additional titanium atom in the amorphous Al$_{3}$O$_{3}$N matrix, averaged over the lowest-energy site in each cell / PBEsol on r2SCAN geometries (remark: not checked against measurements; a learned potential made the glass) / transition level above valence band (+4/+3) 1.64 eV